Calculated properties

Ta$_{3}$NbCo$_{8}$ intermetallic [R3m] (AFM stacking of FM (11$\bar{2}$0) layers) was studied in DFT (PBE), where its net spin moment equals 0.0 μ_B/atom.

Fe$_{3}$Mn intermetallic [P4/mmm] was studied in DFT (PBEsol), where its net spin moment equals 1.8 μ_B/atom.